Q: What does diffusion Monte Carlo on cohesion (with LDA's fixed nodes, against r²SCAN) give for Ba$_3$Sc$_2$O$_5$Cl$_2$ [I4/mmm]?
A: The change in cohesive energy on going from DFT to diffusion QMC is -0.09 eV atom⁻¹.

Q: What does diffusion Monte Carlo on cohesion (with LDA's fixed nodes, against r²SCAN) give for LiC$_5$H$_3$O$_4$N$_2$·H$_2$O [P1]?
A: The change in cohesive energy on going from DFT to diffusion QMC is -0.03 eV atom⁻¹.

Q: What does diffusion Monte Carlo on cohesion (with LDA's fixed nodes, against r²SCAN) give for γ-Ca2SiO4 [Pnma]?
A: The change in cohesive energy on going from DFT to diffusion QMC is -0.06 eV atom⁻¹.

Q: What does diffusion Monte Carlo on cohesion (with LDA's fixed nodes, against r²SCAN+rVV10) give for ScSbTe$_3$ [R3m]?
A: The change in cohesive energy on going from DFT to diffusion QMC is -0.14 eV atom⁻¹.

Q: What does diffusion Monte Carlo on cohesion (with LDA's fixed nodes, against r²SCAN) give for Ca3MgO4 [Cmmm]?
A: The change in cohesive energy on going from DFT to diffusion QMC is -0.17 eV atom⁻¹.

Q: What does diffusion Monte Carlo on cohesion (with LDA's fixed nodes, against r²SCAN) give for BaMgO2 [P3121]?
A: The change in cohesive energy on going from DFT to diffusion QMC is -0.05 eV atom⁻¹.

Q: What does diffusion Monte Carlo on cohesion (with LDA's fixed nodes, against r²SCAN+rVV10) give for K4BeAs2 [R-3m]?
A: The change in cohesive energy on going from DFT to diffusion QMC is -0.16 eV atom⁻¹.

Q: What does diffusion Monte Carlo on cohesion (with LDA's fixed nodes, against r²SCAN+rVV10) give for Ca$_3$SiBr$_2$ [C2/m]?
A: The change in cohesive energy on going from DFT to diffusion QMC is -0.32 eV atom⁻¹.

Q: What does diffusion Monte Carlo on cohesion (with LDA's fixed nodes, against r²SCAN) give for forsterite (Mg$_2$SiO$_4$)?
A: The change in cohesive energy on going from DFT to diffusion QMC is -0.05 eV atom⁻¹.

Q: What does diffusion Monte Carlo on cohesion (with LDA's fixed nodes, against r²SCAN+rVV10) give for K$_2$S [Fm-3m]?
A: The change in cohesive energy on going from DFT to diffusion QMC is -0.05 eV atom⁻¹.

Q: What does diffusion Monte Carlo on cohesion (with LDA's fixed nodes, against r²SCAN+rVV10) give for Cs$_2$Ba$_2$O$_3$ [P2$_1$/c]?
A: The change in cohesive energy on going from DFT to diffusion QMC is -0.24 eV atom⁻¹.

Q: What does diffusion Monte Carlo on cohesion (with LDA's fixed nodes, against r²SCAN+rVV10) give for K2TeBr4 [I4/mmm]?
A: The change in cohesive energy on going from DFT to diffusion QMC is -0.05 eV atom⁻¹.

Task: estimate the diffusion Monte Carlo on cohesion (with LDA's fixed nodes, against r²SCAN) result for benitoite-type KCaP$_3$O$_9$.
Answer: change in cohesive energy on going from DFT to diffusion QMC -0.05 eV atom⁻¹

Task: estimate the diffusion Monte Carlo on cohesion (with LDA's fixed nodes, against r²SCAN) result for Ba(ClO$_3$)$_2$ [Fdd2].
Answer: change in cohesive energy on going from DFT to diffusion QMC -0.28 eV atom⁻¹

Task: estimate the diffusion Monte Carlo on cohesion (with LDA's fixed nodes, against r²SCAN) result for alpha-quartz SiO$_2$.
Answer: change in cohesive energy on going from DFT to diffusion QMC 0.09 eV atom⁻¹

Task: estimate the diffusion Monte Carlo on cohesion (with LDA's fixed nodes, against r²SCAN) result for Ca$_3$N$_2$ [R-3c].
Answer: change in cohesive energy on going from DFT to diffusion QMC -0.22 eV atom⁻¹

Task: estimate the diffusion Monte Carlo on cohesion (with LDA's fixed nodes, against r²SCAN) result for Na$_4$SiO$_4$ [P-1].
Answer: change in cohesive energy on going from DFT to diffusion QMC -0.01 eV atom⁻¹

Q: What does diffusion Monte Carlo on cohesion (with LDA's fixed nodes, against r²SCAN+rVV10) give for pyrite-type MgSe2 [Pa-3]?
A: The change in cohesive energy on going from DFT to diffusion QMC is -0.17 eV atom⁻¹.

Q: What does diffusion Monte Carlo on cohesion (with LDA's fixed nodes, against r²SCAN+rVV10) give for chalcopyrite LiAlTe$_2$?
A: The change in cohesive energy on going from DFT to diffusion QMC is -0.01 eV atom⁻¹.

Task: estimate the diffusion Monte Carlo on cohesion (with LDA's fixed nodes, against r²SCAN+rVV10) result for Li$_2$TeS$_3$ [P2$_1$/c].
Answer: change in cohesive energy on going from DFT to diffusion QMC -0.15 eV atom⁻¹

Task: estimate the diffusion Monte Carlo on cohesion (with LDA's fixed nodes, against r²SCAN) result for Ba$_3$Sc$_2$S$_6$ [I4/mmm].
Answer: change in cohesive energy on going from DFT to diffusion QMC -0.09 eV atom⁻¹

Q: What does diffusion Monte Carlo on cohesion (with LDA's fixed nodes, against r²SCAN+rVV10) give for As$_2$Te$_5$ [Fdd2]?
A: The change in cohesive energy on going from DFT to diffusion QMC is -0.18 eV atom⁻¹.

Task: estimate the diffusion Monte Carlo on cohesion (with LDA's fixed nodes, against r²SCAN) result for Ba$_2$MgSeO$_6$ [Fm-3m].
Answer: change in cohesive energy on going from DFT to diffusion QMC -0.11 eV atom⁻¹

Task: estimate the diffusion Monte Carlo on cohesion (with LDA's fixed nodes, against r²SCAN) result for KSc$_2$F$_7$ [Cmmm].
Answer: change in cohesive energy on going from DFT to diffusion QMC -0.02 eV atom⁻¹

Q: What does diffusion Monte Carlo on cohesion (with LDA's fixed nodes, against r²SCAN) give for Ba2OTe [P4/nmm]?
A: The change in cohesive energy on going from DFT to diffusion QMC is 0.01 eV atom⁻¹.

Q: What does diffusion Monte Carlo on cohesion (with LDA's fixed nodes, against r²SCAN) give for LiTeO$_2$Br [P2$_1$/m]?
A: The change in cohesive energy on going from DFT to diffusion QMC is -0.09 eV atom⁻¹.

Q: What does diffusion Monte Carlo on cohesion (with LDA's fixed nodes, against r²SCAN+rVV10) give for pyrite-type MgTe$_2$?
A: The change in cohesive energy on going from DFT to diffusion QMC is -0.15 eV atom⁻¹.

Task: estimate the diffusion Monte Carlo on cohesion (with LDA's fixed nodes, against r²SCAN+rVV10) result for YAlTeO6 [P-31c].
Answer: change in cohesive energy on going from DFT to diffusion QMC -0.26 eV atom⁻¹

Q: What does diffusion Monte Carlo on cohesion (with LDA's fixed nodes, against r²SCAN) give for ZrSi$_2$O$_6$ [C2/c]?
A: The change in cohesive energy on going from DFT to diffusion QMC is 0.03 eV atom⁻¹.

Q: What does diffusion Monte Carlo on cohesion (with LDA's fixed nodes, against r²SCAN) give for BaSiN$_2$ [Cmce]?
A: The change in cohesive energy on going from DFT to diffusion QMC is -0.01 eV atom⁻¹.

Q: What does diffusion Monte Carlo on cohesion (with LDA's fixed nodes, against r²SCAN) give for ilmenite NaSbO3 [R-3]?
A: The change in cohesive energy on going from DFT to diffusion QMC is 0.07 eV atom⁻¹.

Task: estimate the diffusion Monte Carlo on cohesion (with LDA's fixed nodes, against r²SCAN) result for Ba$_2$TeCl$_2$ [Pnma].
Answer: change in cohesive energy on going from DFT to diffusion QMC -0.02 eV atom⁻¹